Calculated properties

defect complex of an oxygen vacancy and an added hydrogen atom near the a-SiO₂/a-InGaZnO₄ heterointerface (model 2), 6.6 Å into the amorphous InGaZnO4 from interface 1 by TASK (remark: one site in one model; one charge is only metastable; the glass itself may hold the carrier; the passivant doesn't stay bonded at the defect; the defect moves or rebonds away from this site; an unsure charge correction; its depth differs with its charge; the same calculation in HSE06 missed its lab check) → (+3/+1) charge transition level above the VBM of amorphous InGaZnO₄ 2.89 eV
clean (001)-oriented monoclinic HfO₂ surface, F atom (bonded to 2 Hf of the surface; one of 2 alike) of reacted XeF2 (split into Xe (on Hf) and 2 × F (on Hf)), coverage 0.95 per nm² by r2SCAN on r2SCAN+rVV10 geometries (remark: the surface is metastable, as it has a lower form; other products may be lower) → Bader charge on F in the ground state -0.76 e, F Bader charge (core-hole state, incl. hole charge) -0.01 e, increase in the adsorbate's Bader electron population with the core hole (an overestimate of the charge transfer) 0.23